Computed values

Q: What does DFT-PBEsol give for the Ge_Al defect (next to 4 P) in trigonal Al3 As1 P2 (space group P3m1) (1 in every 12 substituted)?
A: The substitution energy E_sub is 1.70 eV.

Task: estimate the DFT-PBEsol result for K substituting for Rb in Cs3RbF4 (space group Pm-3m) (1 in 4).
Answer: unit-cell edge length a 5.872 Å, doped-site bond distance d_avg, averaged over the 6 nearest neighbours 2.859 Å and relative change in mean atomic volume -0.637 %

Q: What does rev-vdW-DF2 give for rhombohedral C3 Ge1 Sn4 (space group R3m)?
A: The density of electronic states g(E) within roughly 0.4 eV on either side of the Fermi level is 0.160 states/eV per atom.

Task: estimate the DFT (r2SCAN) result for the (010) monoclinic ordered Cd0.75Zn0.25Te surface (space group Cm) (thickness t = 11.3 Å).
Answer: ionisation energy 5.55 eV

Q: What does DFT-PBEsol give for orthorhombic Ni2 Pd3 Pt1 Si3 (space group Amm2)?
A: The unit-cell edge length a is 3.521 Å, the lattice parameter b is 10.57 Å, the lattice parameter c is 6.276 Å, the theoretical density is 10.18 g/cm3, the mean NN distance is 2.357 Å and the average bond length from Pd to its 11 closest atoms is 2.684 Å.

Task: estimate the HSE06@PBE result for the (100) orthorhombic Hg1 S2 Se1 Zn2 surface (space group Imm2) (thickness t = 5.9 Å).
Answer: ionisation energy 6.41 eV

Task: estimate the DFT-PBE result for the (001) beta-MnO2 surface (thickness t = 5.8 Å) (remark: not the ground state).
Answer: density of electronic states g(E) within roughly 0.2 eV on either side of the Fermi level 0.345 states/eV per atom, DOS spin polarization near E_F 96.26 % and largest on-site spin moment 2.452 Bohr magnetons

Q: What does rev-vdW-DF2 give for the Al_Hf defect in trigonal ordered Ti0.5Hf0.5Se2 (space group P-3m1) (1 in every 4 substituted)?
A: The density of electronic states g(E) within roughly 0.4 eV on either side of the Fermi level is 0.275 states/eV per atom.

Task: estimate the DFT (LDA) result for a 2D sheet of monoclinic ordered WSe0.25Te1.75 (space group Pm) (1 layer thick).
Answer: density of electronic states g(E) within roughly 0.2 eV on either side of the Fermi level 0.204 states/eV per atom

Q: What does DFT-PBE give for the (11-20) surface of LiBiO3 (space group R-3c) (10.8 Å film)?
A: The ionisation energy is 7.47 eV.

Q: What does DFT-PBEsol give for the (010) double perovskite MgLa2TiO6 surface (thickness t = 11.1 Å)?
A: The ionisation energy is 5.80 eV.

Q: What does WC give for cubic Se5 Te3 (space group Pm-3m)?
A: The K_0 is 71 GPa.

Task: estimate the MACE-MPA-0 (machine-learned potential) result for the neutral V_O defect (next to 3 Hf and 1 Zr) in monoclinic ordered Hf0.5Zr0.25Ti0.25O2 (space group Pm) (24-atom cell, chemical potentials of the pure elements).
Answer: defect formation enthalpy ΔH_f 5.93 eV

Task: estimate the MS2 result for cubic Cl3 Cs1 Tl1 (space group Fm-3m).
Answer: calculated band gap E_g 1.13 eV
When Cl3 Cs1 Tl1 (double perovskite) is measured, the band gap is 2.5 eV (indirect).

Task: estimate the DFT (LDA) result for triclinic ordered Sr0.5Ca1.5ZnWO6 (space group P1).
Answer: formation energy per atom -2.85 eV atom⁻¹

Task: estimate the PET-MAD-S 1.6 (machine-learned potential) result for the (100) monoclinic ordered Hf0.6Zr0.4N surface (space group C2/m) (thickness t = 18.6 Å).
Answer: surface energy 2.60 J/m²